Simulation summary

OsRb2O4 (space group I-42m) by DFT (PBEsol) -> static dielectric constant 4.9
(110)-oriented Pt4Ta3 surface (space group I4/mmm), 11.9 Å slab by r2SCAN+SOC (remark: doubtful: it includes the strain energy of another functional's geometry) -> surface energy 1.99 J/m2
Ru2PrGe2 (space group I4/mmm), neutral vacant ruthenium site, 25 atoms per supercell, pure elements as reference by DFT (PBEsol) -> formation energy 1.42 eV
DySBr (space group Pmmn) by r2SCAN+D3(BJ) -> largest spin moment on one atom 4.933 μB
Hg7CdS3Te5 (space group P1), neutral vacant sulfur site (site 2 of 3), 32 atoms per supercell, pure elements as reference by hybrid DFT (HSE06) (remark: doubtful: it includes the strain energy of another functional's geometry) -> formation energy 0.98 eV
CaZnSi (space group P63/mmc), (11-20) surface, 10.4 Å film by DFT (r2SCAN) -> ionization energy 4.04 eV
(11-20)-oriented Ca2TeCl2 surface (space group P-3m1), 9.0 Å slab by vdW-DF3-opt2 -> ionization energy 4.94 eV
ZnPtHfMg (space group F-43m) by DFT (PBEsol) -> volume 16.6 Å³/atom
Y2GeCl2 (space group R-3m), sheet, 1 layer by vdW-DF2 -> electron affinity 4.43 eV
(100)-oriented VAuAg2S4 surface (space group I-42m), 8.3 Å slab by DFT (r2SCAN) -> computed band gap 0.19 eV
Pd2PtHf (space group P4/mmm), neutral vacant hafnium site, supercell size: 32 atoms by DFT (r2SCAN) -> mean outward shift of the defect site's first shell of neighbours -0.007 Å, largest shift of a host atom 0.024 Å
Na2TlSbI6 (space group R3), Pb substituting for Na (site 1 of 2), 1 in 8 by DFT (PBEsol) (remark: doubtful: the moment doesn't fit the electron count, so bands are partly filled on this k-mesh) -> net spin moment of the cell 0.631 μB, largest spin moment on one atom 0.071 μB
Hf2ZrN (space group Cmmm), (100) surface, 9.6 Å film by DFT (PBEsol) -> computed band gap 0.00 eV
Ga4AuPd3Sr2 (space group P-4m2), aluminum dopant on a gallium site (site 1 of 3), site fraction 1/16 by r2SCAN+SOC (remark: doubtful: it includes the strain energy of another functional's geometry) -> substitution energy -0.07 eV
(001)-oriented CoVAs surface (space group Pnma), 3.4 Å slab by PBEsol+DMFT -> largest lasting moment of a d shell in the paramagnet 0.681 μB, largest instantaneous moment of a d shell 2.025 μB, mass enhancement of the quasiparticles 1.723
ordered Mg0.5Hg0.5Se (space group Pmn21) by DFT (r2SCAN) -> formation energy -0.84 eV/atom